DFT results

* amorphous SiO2 with 4.1 OH per nm², C atom (in C16H41HfN4; bonded to 2 H, N and C; C-N 1.45 Å, C-C 1.52 Å; one of 5 alike) of reacted Hf(NEt2)4 (turned into C16H41HfN4 (with H from the slab, on O)), coverage 0.34 per nm²: PBEsol ΔSCF on r2SCAN+rVV10 geometries (remark: not checked against measurements; one small patch, and a learned potential made the glass; the surface is metastable, as it has a lower form; other products may be lower) core-level C 1s binding-energy shift (relative to C bonded to 2 H, N and C in gaseous Hf(NEt2)4, a mean over 8 such atoms) -0.06 eV
* clean monoclinic HfO2(-111) slab, C atom (in C3H5O2; bonded to 2 H and 2 C) of reacted EtCOOH (split into C3H5O2 (on Hf) and H (on O)), surface coverage 0.76 nm⁻²: r2SCAN ΔSCF on r2SCAN+rVV10 geometries (remark: not checked against measurements; other products may be lower) core-level C 1s binding-energy shift (relative to C bonded to 2 H and 2 C in gaseous EtCOOH) -0.94 eV, initial-state part of the C 1s shift (relative to C bonded to 2 H and 2 C in gaseous EtCOOH) 0.21 eV, final-state (screening) part of the C 1s shift (relative to C bonded to 2 H and 2 C in gaseous EtCOOH) -1.15 eV
* bare Ir(111), C atom (in C2H5Ga; bonded to 2 H, C and Ga) of reacted GaEt3 (split into C2H5Ga (on Ir) and 2 × C2H5 (on Ir)), coverage 0.98 per nm²: RPBE ΔSCF on r2SCAN+rVV10 geometries (remark: not checked against measurements; other products may be lower) core-level C 1s binding-energy shift (relative to C bonded to 2 H, C and Ga in gaseous GaEt3, after adding the adsorbate-free surface's work function) -0.34 eV